First-principles data

aqueous cleavage of the Si-O bond of Si(OH)3-OSO2OH (a cluster model of SiO2 in sulfuric acid) by H2PO4⁻, associative attack at 1 molar etchant, with 3 more water molecules included explicitly / ωB97M-V/C-PCM//B3LYP-D4 (remark: this method missed its lab check) / Gibbs free energy of association of the separated reactants into the reactant complex at 25 °C: -69.8 kJ mol⁻¹ / free energy of the Si–O bond-forming transition state TS1 relative to the isolated reactants at 25 °C: -46.8 kJ mol⁻¹ / G(adduct intermediate) − G(separated reactants) at 25 °C: -60.4 kJ mol⁻¹ / Gibbs free energy change ΔG on going from the separated reactants to the second TS (Si–O scission) at 25 °C: -36.8 kJ mol⁻¹ / Gibbs free energy of the product complex relative to the separated reactants at 25 °C: -98.3 kJ mol⁻¹
the aqueous cleavage of the Si-C bond of SiF3-C2H5 (a cluster model of a low-k film, as made or after a plasma) by HF, 3 further explicit waters, etchant at 1 mol/L, associative path / ωB97M-V/SMD//B3LYP-D4 (remark: this method missed its lab check) / Gibbs free energy of association of the separated reactants into the reactant complex at 25 °C: 30.8 kJ mol⁻¹ / first transition-state free energy with respect to infinitely separated reactants (silicon–fluorine bond formation and hydrogen transfer, 25 °C): 38.7 kJ mol⁻¹ / G(adduct intermediate) − G(separated reactants) at 25 °C: 25.0 kJ mol⁻¹ / Gibbs energy of the second transition state relative to the separated reactants (Si-O forms, Si-C breaks and 2 H transfers, 25 °C): 136.5 kJ/mol / Gibbs free energy of the product complex relative to the separated reactants at 25 °C: -73.4 kJ mol⁻¹
Si(OH)3–CH3 + HF (aqueous Si–C cleavage, low-k organosilicate cluster model), associative attack at 1 molar etchant, with 2 more water molecules included explicitly / LC-ωPBE-D3(BJ)/SMD//B3LYP-D4 (remark: this method missed its lab check) / Gibbs free energy of association of the separated reactants into the reactant complex at 25 °C: 25.6 kJ mol⁻¹ / ΔG(separated reactants → TS1) for Si-F formation with 2 H transfers at 25 °C: 79.6 kJ mol⁻¹ / G(adduct intermediate) − G(separated reactants) at 25 °C: 72.8 kJ mol⁻¹ / Gibbs free energy of TS2 (Si–C bond cleavage with H transfer) relative to the separated reactants at 25 °C: 173.7 kJ mol⁻¹ / Gibbs free energy of the product complex relative to the separated reactants at 25 °C: -84.6 kJ mol⁻¹
aqueous cleavage of the Si-N bond of Si(OPO(OH)2)(OH)2-NHSiH3 (a cluster model of nitride in phosphoric acid) by H2F3⁻, associative attack at 1 molar etchant, with 3 more water molecules included explicitly / PBE0-D3(BJ)/SMD//B3LYP-D4 (remark: this method missed its lab check) / Gibbs free energy of association of the separated reactants into the reactant complex at 25 °C: -25.6 kJ mol⁻¹ / first transition-state free energy with respect to infinitely separated reactants (silicon–fluorine bond formation and hydrogen transfer, 25 °C): 2.8 kJ mol⁻¹ / G(adduct intermediate) − G(separated reactants) at 25 °C: -46.1 kJ mol⁻¹ / Gibbs free energy change ΔG on going from the separated reactants to the second TS (Si–N scission) at 25 °C: -40.3 kJ mol⁻¹ / Gibbs free energy of the product complex relative to the separated reactants at 25 °C: -93.3 kJ mol⁻¹
H3PO4-mediated Si–O bond scission in aqueous SiF3-OGa(OH)2(H2O) (a molecular model of gallium silicate), associative attack at 1 molar etchant, with 3 more water molecules included explicitly / r2SCAN-D4/SMD//B3LYP-D4 (remark: this method missed its lab check; includes the metal's uptake of water; the metal may hold too few waters; forms with a further bridge, which can be much lower, were left out) / Gibbs free energy of association of the separated reactants into the reactant complex at 25 °C: -35.6 kJ mol⁻¹ / free energy of the Si–O bond-forming transition state TS1 relative to the isolated reactants at 25 °C: -2.6 kJ mol⁻¹ / G(first intermediate, adduct) − G(separated reactants) at 25 °C: -21.9 kJ mol⁻¹ / ΔG(TS2, 2 H transfers) vs. separated reactants at 25 °C: -7.4 kJ mol⁻¹ / second-intermediate free energy referenced to the free reactants (adduct, 25 °C): -17.3 kJ mol⁻¹ / relative Gibbs energy of the third transition state (Si-O bond formation, 25 °C, separated reactants = 0): 0.3 kJ mol⁻¹
hydrolytic cleavage of the silicon–oxygen bond of the SiO2 model compound Si(OH)3-OSi(OH)3 by H3O⁺ in aqueous acid, associative attack at 1 molar etchant, with 6 more water molecules included explicitly / LC-ωPBE-D3(BJ)/SMD//B3LYP-D4 (remark: this method missed its lab check; probably too high, as the hydronium must stay beside the bond) / Gibbs free energy of association of the separated reactants into the reactant complex at 25 °C: 11.6 kJ mol⁻¹ / G(adduct intermediate) − G(separated reactants) at 25 °C: 58.8 kJ mol⁻¹ / free energy of the second transition state (Si–O bond breaking and 2 hydrogen transfers) with respect to the isolated reactants at 25 °C: 77.9 kJ mol⁻¹ / Gibbs free energy of the product complex relative to the separated reactants at 25 °C: 32.7 kJ mol⁻¹
the aqueous cleavage of the Si-N bond of SiF3-NHSi(CH3)3 (a cluster model of SiCN) by HF2⁻, 3 further explicit waters, etchant at 1 mol/L, associative path / ωB97M-V/C-PCM//B3LYP-D4 (remark: this method missed its lab check) / Gibbs free energy of association of the separated reactants into the reactant complex at 25 °C: 35.1 kJ mol⁻¹ / G(first intermediate, adduct) − G(separated reactants) at 25 °C: -6.5 kJ mol⁻¹ / ΔG(TS2, 2 H transfers) vs. separated reactants at 25 °C: 21.4 kJ mol⁻¹ / second-intermediate free energy referenced to the free reactants (adduct, 25 °C): -6.5 kJ mol⁻¹ / relative Gibbs energy of the third transition state (Si-O bond formation, 25 °C, separated reactants = 0): 2.4 kJ mol⁻¹ / ΔG(separated reactants → adduct IM3) at 25 °C: -41.7 kJ mol⁻¹
aqueous Ge–Si hydrolysis (cluster: GeH3-SiH3, model for: SiGe, reagent: H2O, assisting species: NH3), microsolvated by 3 additional H2O, c(etchant) = 1 mol/L, direct path without an adduct / PBE0-D3(BJ)/SMD//B3LYP-D4 (remark: this method missed its lab check) / Gibbs free energy of association of the separated reactants into the reactant complex at 25 °C: 26.5 kJ mol⁻¹ / ΔG(separated reactants → intermediate) at 25 °C, with the bond cleaved and a new substituent on the central atom: 132.7 kJ mol⁻¹ / Gibbs free energy change from the isolated reactants to the second transition state (hydrogen transfer) at 25 °C: 137.2 kJ mol⁻¹ / Gibbs free energy of the product complex relative to the separated reactants at 25 °C: 36.7 kJ mol⁻¹